DFT results

Task: estimate the LAK on r2SCAN geometries result for an In atom (neighbours O at 2.14, 2.15, 2.18, 2.33 and 2.54 Å; nearest metal Zn at 2.99 Å; 2.01 Å from the defect) with the most spin in its sphere at an O vacancy (charge +1; the missing O was bonded to 2 In and 1 Zn; nearest metals In at 2.0 Å, In at 2.0 Å, Zn at 2.2 Å, Zn at 3.1 Å and Ga at 3.1 Å) in amorphous InGaZnO4 of low density (5.24 g/cm³) (remark: a learned potential made the glass; this form is never the stable one in HSE06).
Answer: s-projected atomic spin population (PAW sphere) 0.109 electrons, α minus β p-electron population in the atom's PAW sphere 0.063 electrons and d-orbital spin population in the atom's PAW sphere 0.005 electrons